Calculated properties

compound; system; functional; remark; principal ²⁷Al hyperfine value (smallest in size) [MHz]; principal ²⁷Al hyperfine value (middle in size) [MHz]; principal ²⁷Al hyperfine value (largest in size) [MHz]
wurtzite aluminum nitride; Ca-Mg pair (Ca_Al–Mg_Al), charge -1, spin 1/2, about Cs symmetry, nucleus: Al with 4 N at 1.86 to 1.89 Å, 1.86 Å from the atom with the most spin, mean of 2 alike; HSE06; the isotropic part lacks core polarization; -27.2; -29.8; -30.6